In2GaAlSb4 (space group Cm) was studied in B1WC, where its calculated Eg^dir equals 0.601 eV.

Sr2TiGeO6 (space group No. 225) was studied in GGA-PBEsol, where its εs equals 38.9.

Within GGA-PBEsol, Sc2Cu3In2 (space group No. 166) is found to have a formation energy from the elements of -0.19 eV/atom.

Within rVV10, Ca3Tl3SeS2Cl3 (space group No. 8) (+2% uniaxial strain along [100], other dimensions held) is found to have a minimum optical phonon frequency ω_min at the Γ point (imaginary modes negative) of 40.93 cm-1.

SnIn4S7 (space group No. 164) (on the lattice of SnIn4Se7) was studied in HSE06 hybrid DFT, where its calculated band-gap energy equals 0.57 eV.

Within vdW-DF, HfTiIr2 (space group Imma) is found to have a DOS within ~0.4 eV of EF of 0.767 states/eV per atom.

SrAl2S4 (space group No. 97) was studied in PBEsol+SOC, where its V/N equals 22.8 Å³ per atom.

Within r2SCAN+rVV10, Ca4AlGa3O10 (space group Fmm2) is found to have a formation energy from the elements of -2.84 eV/atom.